Simulation summary

Crystal; System; Method; Remark; Ground-state q_Bader(Zr) [e]; Defect-induced change in the Bader charge on zirconium [e]
monoclinic ZrO2; Nb–vacancy defect pair (Nb(Zr)–V(O)), charge +1, on the O site with 3 Zr at 2.05 to 2.16 Å, atom: Zr with 6 O at 2.03 to 2.27 Å, 2.1 Å from the defect; DFT-r2SCAN; the vacancy's electrons may be shared out unevenly; 2.42; -0.24